DFT results

With r²SCAN, we obtain for tetragonal LiIrSb in P4/nmm a quadrupole coupling size (Sb) of 183 MHz and a highest NQR line (Sb) of 55.0 MHz.
Calculations on orthorhombic Fr₂CrAs₂ in Ibam with r²SCAN+rVV10 yield a plasma frequency of 1.65 eV, a rms Fermi velocity of 2.42 ×10⁵ m/s, a resistivity times mean free path of 48.4 ×10⁻¹⁶ Ω m², a lowest plasma frequency of 0.58 eV, a highest plasma frequency of 2.64 eV and a resistivity times mean free path along best axis of 21.2 ×10⁻¹⁶ Ω m².
Calculations on orthorhombic TiNb₄In in Cmmm with r²SCAN yield a magnetic moment of 0.0 μB per atom.
With r²SCAN, we obtain for monoclinic Ag₃AlSn in P2₁/m a states at the Fermi level of 0.32 per eV per atom.
Calculations on monoclinic Sr₂Cu₃Si₂ in C2/m with r²SCAN yield a width of hyperbolic range of 0.00 eV and a mean interband ε2 from 800 to 2500 nm of 23.
With r²SCAN, we obtain for BaPt2ZnAl in I-4m2 a quadrupole coupling size (Zn) of 6.25 MHz, a highest NQR line (Zn) of 1.88 MHz, a field gradient Vzz (Al) of -0.63 ×10²¹ V/m², a field gradient's asymmetry (Al) of 0.00, a quadrupole coupling size (Al) of 2.24 MHz and a highest NQR line (Al) of 0.671 MHz.
With r²SCAN, we obtain for tetragonal TaPt₉Sn₂ in P4/mmm a mean interband ε2 from 800 to 2500 nm of 27.
Calculations on YPuNBr3 in C2/m with r²SCAN+rVV10 yield an electron mass within layers of 2.8 m_e, an electron density of states mass of 2.1 m_e, an effective density of conduction states at 300 K of 7.8e+19 per cm³, a distance to the next conduction band of its spin of 0.20 eV, a hole density of states mass of 22 m_e and an effective density of valence states at 300 K of 2.6e+21 per cm³.
Calculations on hexagonal La₂I₃Cl₃ in P6̄ with r²SCAN+rVV10 yield a quadrupole coupling size (Cl) of 11.9 MHz and a highest NQR line (Cl) of 6.00 MHz.
Calculations on orthorhombic Ti₄BiN in Cmcm with r²SCAN yield an electrons per atom (filled shells, Ti 3d) of 2.8, a band centre from the Fermi level (filled shells, Ti 3d) of -1.81 eV, an electrons per atom (filled shells, Bi 6s) of 1.7, a band centre from the Fermi level (filled shells, Bi 6s) of -11.88 eV, an electrons per atom (filled shells, Bi 6p) of 3.9 and a band centre from the Fermi level (filled shells, Bi 6p) of -3.58 eV.
With r²SCAN shifted to the HSE06 gap, we obtain for tetragonal Ba₂ScHO₃ in P4/nmm an onset of direct absorption at 1 per μm of 5.14 eV, a calculated onset above band gap of 0.23 eV, an onset of direct absorption at 10 per μm of 5.50 eV, a direct absorption at 589 nm of 0.00 per μm and an efficiency of an ideal solar cell 0.5 μm thick by direct absorption of 0.0 %.
With r²SCAN+U, we obtain for triclinic In₂USnBr₈ in P1̄ an electron mass (at 9° from b) of 27 m_e.
Calculations on tetragonal IrCuIn₄ in P4/mmm with r²SCAN yield a permittivity at 633 nm (ε1) of -9.0 and a permittivity at 633 nm (ε2) of 12.
With r²SCAN, we obtain for monoclinic FeIrAs₄ in P2/m a nearest neighbours (Fe–As) of 2.33 Å and a nearest neighbours (Ir–As) of 2.48 Å.
Calculations on V2MoRu3 in P4/mmm with r²SCAN yield a states at the Fermi level of 0.86 per eV per atom.
With r²SCAN, we obtain for orthorhombic CaSc₄O₆ in Cmcm a wavelength (dip in reflectance) of 460 nm and a reflectance (dip in reflectance) of 2 %.